Compound	Space group	System	Theory	Remark	Result	experiment
Mn2IrN	P-6m2, #187	-	PBEsol	-	density of states within about 0.2 eV of the Fermi level 1.003 states/eV per atom; mean Fermi velocity 3.040 10⁵ m/s; shear modulus (Hill average) 190.1 GPa; Young's modulus (Hill average) 486.1 GPa; elastic constant C11 662.1 GPa; elastic constant C12 170.1 GPa	-
Nb4AuSiC2	P-6m2	(11-20) surface, 7.9 Å film	MACE-MPA-0 (machine-learned potential)	-	surface energy 2.1 J/m2	-
RhPd4 (10-11)	R-3m, #166	9.4 Å film	GAM	doubtful: it includes the strain energy of another functional's geometry	surface energy 1.4 J/m2	-
ilmenite NiTiO3	R-3	-	PBEsol	not the ground state	largest spin moment on one atom 1.506 μB	ordered moment 2.2 μB (trigonal, for Ni, 4.2 K)
Mg3Y3PdAuCu	P3, #143	-	r2SCAN	-	lattice constant a 7.603 Å; lattice constant c 3.932 Å	-
Eu2O2S	P-3m1	neutral S vacancy, 30-atom cell	PBEsol	-	density of states within about 0.4 eV of the Fermi level 2.228 states/eV per atom; spin polarisation near the Fermi level 99.99 %; net spin moment of the cell 74 μB; largest spin moment on one atom 6.157 μB	-
Pt4CuSn (1 0 0)	C2/m, #12	8.8 Å film	r2SCAN	-	mean distance to the nearest neighbour 2.649 Å; distance between the film's outermost nuclei 7.070 Å; shortest distance between two atoms 2.627 Å	-
LaYBi	P4/nmm	neutral La vacancy, 24-atom cell	PBEsol	-	density of states within about 0.4 eV of the Fermi level 1.163 states/eV per atom	-
Y2Zr2O7	C2/m, #12	-	r2SCAN+D3(BJ)-ATM	-	volume 16 Å³/atom	-
Sr4Pd8InGa3	Fmm2	-	r2SCAN	-	density of states within about 0.4 eV of the Fermi level 0.341 states/eV per atom; energy of mixing from SrPd2In and SrPd2Ga in the Pmmn structure 3.365 meV/atom	-
CoNi2Ga6	P-3m1	(10-10) surface, 6.9 Å film	r2SCAN	-	surface energy 1.5 J/m2	-
Ta2TiC3	P-3m1, #164	neutral C vacancy (VC) (site 3 of 4), 48-atom cell, from the pure elements	r2SCAN	-	formation energy 1.1 eV	-
Zn4STe3	P-43m	-	PBE0	-	theoretical band gap 2.6 eV	-
KErS2	R-3m, #166	La atom occupying an Er lattice site (LaEr), 1 in 7	PBEsol	-	lattice constant a 4.014 Å; lattice constant c 21.68 Å; mean distance from the doped site to its 6 nearest neighbours 2.842 Å; change in volume per atom 1.748 %	-
HgAl2Se2Te2	C2, #5	-	HSE06	-	lattice constant a 8.398 Å; lattice constant b 11.27 Å; lattice constant c 6.009 Å; density 5.362 g/cm³; mean distance to the nearest neighbour 2.517 Å; mean distance from Al to its 4 nearest neighbours 2.515 Å	-
Mg3PtGa3Ge2	P-62m, #189	-	LDA	-	formation energy -0.4 eV/atom	-